Calculated properties

BiBO3 (space group P21/c, No. 14) by HSE06 -> computed band gap Eg 4.18 eV
TlSbTe2 (space group R-3m) by HSE06 -> computed band gap Eg 0.32 eV